## In4ZnCa, (110)-oriented slab, slab thickness of about 13 Å, indexed in the ordered cell, Ca atoms nearest the surface replaced with Mg
DFT-PBEsol results
theoretical bandgap: 0.0 eV

## NiCrN2 [I-42d]
DFT-PBEsol results
remark: doubtful
mean density of states in a window of roughly ±0.2 eV centred on EF: 0.517 states/eV per atom
spin polarization P close to the Fermi level: 34.58 %
maximum spin magnetic moment on a single atom: 0.672 Bohr magnetons

## IrRh [Pmmn], (110) surface, 6.6 Å film
DFT (LDA) results
remark: doubtful: it includes the strain energy of another functional's geometry
surface energy γ: 3.0 J/m^2

## ordered MoS0.5SeTe0.5 [Cm], 2D sheet, 3-layer-thick film
HSE06+D3 results
theoretical bandgap: 1.3 eV

## ordered HfZrMo0.5W0.5Ir [P-4m2]
r²SCAN+SOC results
mean density of states in a window of roughly ±0.4 eV centred on EF: 0.749 states/eV per atom
ΔH_mix relative to HfZrMoIr (F-43m) and HfZrWIr (F-43m): 0.679 meV atom⁻¹

## Mg2B [P-3m1]
DFT (r2SCAN) results
mean density of states in a window of roughly ±0.4 eV centred on EF: 0.268 states/eV per atom
arithmetic mean of the Voigt and Reuss shear moduli: 44.85 GPa
E_Hill: 110.5 GPa
c11: 190.8 GPa
c12: 35.55 GPa
c13: 20.74 GPa

## Cu5AgNi [I4mm], (100) slab, film thickness 6.6 Å
DFT-PBEsol results
WF: 4.5 eV

## Pt5Ni, (010) film, about 12 Å thick
DFT-PBEsol results
mean density of states in a window of roughly ±0.2 eV centred on EF: 1.646 states/eV per atom
spin polarization P close to the Fermi level: -32.69 %
maximum spin magnetic moment on a single atom: 0.759 Bohr magnetons

## MoNb5C3N3 [P3m1]
GAM results
mean density of states in a window of roughly ±0.4 eV centred on EF: 0.392 states/eV per atom

## ZrRuI6 [P31m], Ti substituting for Zr, 1 in 6
SCAN+rVV10 results
remark: doubtful: it includes the strain energy of another functional's geometry
substitution energy: 1.0 eV

## Ac2MgO4 [I4/mmm], phosphorus substituting for oxygen (P(O)) (next to 2 Mg), sublattice concentration 1/20
hybrid DFT (HSE06) results
theoretical widest band gap in the vicinity of the Fermi level: 1.901 eV
theoretical energy gap between occupied and unoccupied states: 1.901 eV
total spin magnetic moment of the cell: 1 Bohr magnetons
maximum spin magnetic moment on a single atom: 0.405 Bohr magnetons

## ilmenite CdSnO3 [R-3], Sc substituting for Sn, 1 in 8
BLYP results
total spin magnetic moment of the cell: 1 Bohr magnetons
maximum spin magnetic moment on a single atom: 0.105 Bohr magnetons

## Y2NBi [P4/nmm], (100) slab, film thickness 11.3 Å
DFT-PBEsol results
mean density of states in a window of roughly ±0.2 eV centred on EF: 0.148 states/eV per atom

## V2Nb3C2N3 [P3m1], neutral vacancy on the vanadium sublattice (v(V)) (next to 3 C and 3 N), supercell size: 40 atoms, reference: pure elements
DFT (r2SCAN) results
formation energy: 4.2 eV

## Ga2Cu4MnHf [P4/mmm]
DFT-PBEsol results
mean density of states in a window of roughly ±0.4 eV centred on EF: 0.328 states/eV per atom
spin polarization P close to the Fermi level: 4.01 %
maximum spin magnetic moment on a single atom: 3.510 Bohr magnetons

## AgMgSr2 [P4/mmm], (110) slab, film thickness 8.3 Å
mBEEF results
remark: doubtful: it includes the strain energy of another functional's geometry
surface energy γ: 0.4 J/m^2

## La5Ca3Se8 [R-3m], neutral vacancy on the calcium sublattice (V(Ca)), supercell size: 32 atoms
WC results
mean density of states in a window of roughly ±0.4 eV centred on EF: 0.441 states/eV per atom

## Cs3ReO4 [I-42m], Rb substituting for Cs (site 1 of 2), 1 in 12
DFT-PBEsol results
substitution energy: 0.1 eV

## ZrHfN [P3m1], (11-20) slab, film thickness 4.8 Å
r²SCAN+SOC results
WF: 3.2 eV

## Mg2TiIn3S8 [R-3m]
hybrid DFT (HSE06) results
mean density of states in a window of roughly ±0.4 eV centred on EF: 0.000 states/eV per atom
maximum spin magnetic moment on a single atom: 0.872 Bohr magnetons

## ordered Hf3.5Zr0.5C2SO [Pm]
OFR2 results
remark: doubtful: it includes the strain energy of another functional's geometry
enthalpy of formation: -1.7 eV atom⁻¹

## Ti5S4 [I4/m], chlorine substituting for sulfur (Cl(S)), sublattice concentration 1/12
hybrid DFT (HSE06) results
substitution energy: 1.3 eV

## CrTa2B6 [P6/mmm]
DFT (r2SCAN) results
mean density of states in a window of roughly ±0.4 eV centred on EF: 0.230 states/eV per atom
spin polarization P close to the Fermi level: 4.25 %
maximum spin magnetic moment on a single atom: 2.515 Bohr magnetons

## TaLa2N3O [Immm], (100) slab, film thickness 9.9 Å
DFT (LDA) results
theoretical smallest valence-to-conduction band gap at the same k-point: 0.814 eV